Simulation summary

Crystal, Symmetry, Theory, Result
Be4IrGa, F-43m, DFT (PBEsol), G_H 138.9 GPa; aggregate Young's modulus Y (VRH) 335.0 GPa; single-crystal elastic constant C11 395.8 GPa; single-crystal elastic constant C12 87.08 GPa; single-crystal elastic constant C44 129.4 GPa
Ti2TaB6, P6/mmm, MACE-MPA-0 (machine-learned potential), G_H 253.9 GPa; aggregate Young's modulus Y (VRH) 583.1 GPa; single-crystal elastic constant C11 701.1 GPa; single-crystal elastic constant C12 100.9 GPa; single-crystal elastic constant C13 158.8 GPa; single-crystal elastic constant C33 348.9 GPa
Y2ScInN4, P4/mmm, DFT (PBEsol), G_H 121.1 GPa; aggregate Young's modulus Y (VRH) 295.7 GPa; single-crystal elastic constant C11 330.2 GPa; single-crystal elastic constant C12 99.91 GPa; single-crystal elastic constant C13 96.86 GPa; single-crystal elastic constant C33 342.2 GPa
LaPbSbO6, P312, MACE-MPA-0+D3(BJ) (machine-learned potential), G_H 44.27 GPa; aggregate Young's modulus Y (VRH) 117.6 GPa; single-crystal elastic constant C11 209.7 GPa; single-crystal elastic constant C12 114.7 GPa; single-crystal elastic constant C13 77.85 GPa; single-crystal elastic constant C33 123.8 GPa
TaTi2W3, P4/mmm, PET-OMat-S (machine-learned potential), G_H 33.65 GPa; aggregate Young's modulus Y (VRH) 95.41 GPa; single-crystal elastic constant C11 232.2 GPa; single-crystal elastic constant C12 168.4 GPa; single-crystal elastic constant C13 176.9 GPa; single-crystal elastic constant C33 234.1 GPa
CsCdAs, P4/nmm, PET-MAD-S 1.6 (machine-learned potential), G_H 13.30 GPa; aggregate Young's modulus Y (VRH) 32.63 GPa; single-crystal elastic constant C11 46.73 GPa; single-crystal elastic constant C12 7.24 GPa; single-crystal elastic constant C13 12.68 GPa; single-crystal elastic constant C33 25.36 GPa
CsRb2Mg3H9, R3m, PET-OMAD-S+D3(BJ) (machine-learned potential), G_H 21.49 GPa; aggregate Young's modulus Y (VRH) 51.31 GPa; max. Γ phonon freq. (computed cell) 1418 1/cm; alloy formation enthalpy from the R-3m parent compounds CsMgH3 and RbMgH3 1.992 meV per atom; ν (Hill average) 0.194; longitudinal acoustic velocity (polycrystalline average) 4.359 km s⁻¹
CaAu2Se2, P-3m1, MACE-MPA-0 (machine-learned potential), G_H 10.02 GPa; aggregate Young's modulus Y (VRH) 27.72 GPa; single-crystal elastic constant C11 89.73 GPa; single-crystal elastic constant C12 62.48 GPa; single-crystal elastic constant C13 11.77 GPa; single-crystal elastic constant C33 47.69 GPa